Computed values

## SrGaTaO5 (C2/c), F on O's site, site 4e at 0 0.06 0.25, in the growth that favours it most
r2SCAN with HSE06 band edges results
remark: further charges may be stable
midgap formation energy: -0.21 eV

## cubic gallium arsenide, B-As pair (B_Ga–As_Ga)
HSE06 results
association energy for As_Ga^{••} + B_Ga^{×} -> (As_Ga–B_Ga)^{••} (> 0 is attractive): 0.00 eV
association energy for As_Ga^{•} + B_Ga^{×} -> (As_Ga–B_Ga)^{•} (> 0 is attractive): 0.10 eV
association energy for As_Ga^{×} + B_Ga^{×} -> (As_Ga–B_Ga)^{×} (> 0 is attractive): 0.19 eV

## WO3 (tungsten trioxide) (P4/nmm), (001) face, outermost layer a half layer of O, subsurface W, from the bulk band edges
r2SCAN results
electron affinity χ: 6.9 eV
measured: WO3 (P21/c): electron affinity 6.4 eV

## BaSr2Zn2Ge2 (R-3m)
r2SCAN+rVV10 results
layer exfoliation energy: 53.0 meV Å⁻²
exfoliation energy per atom: 124 meV per atom
density of states D(EF) of the free-standing layer: 0.27 per eV per atom
monolayer band overlap: 0.07 eV
monolayer work function: 3.07 eV